First-principles data

Calculations on Nb substituting for Y in A-type Y2O3 (space group P-3m1) (1 in 18) with r2SCAN yield a lattice parameter a of 3.649 angstrom, a cell length c of 5.811 angstrom, an average of the 7 shortest interatomic distances from the doping site of 2.307 angstrom and a change in average atomic volume of -0.975 %.

With r2SCAN, we obtain for Ruddlesden–Popper NaLaTiO₄ a calculated largest E_g near the Fermi energy of 3.023 eV and a calculated E_gap (HOMO-LUMO) of 3.023 eV.